Computed values

According to r2SCAN on HSE06 geometries, the carbon–carbon complex (C<sub>B</sub>–C<sub>N</sub>) in h-BN in No. 194 (at the measured lattice, charge -1, spin 1/2, about C2v symmetry, nucleus: B with 2 N at 1.46 to 1.47 Å and 1 C at 1.48 Å, 2.51 Å from the atom with the most spin, mean of 2 alike) (remark: in a test radical the isotropic part was over 25% off the all-electron value) has an isotropic ¹¹B hyperfine coupling constant of 10.5 MHz and an axial part b of the boron-11 hyperfine tensor (where A∥ = a + 2b) of 4.33 MHz.